Calculated properties

[r2SCAN + spin-orbit coupling] C22H16N2O12 (space group P-1, No. 2): spin-orbit-induced spin splitting in the valence band = 0.00 meV, valence-band linear Rashba/Dresselhaus spin-splitting coefficient = 0.00 eV Å, spin splitting Δ_CB = 0.00 meV, spin-splitting coefficient α_CB = 0.00 eV Å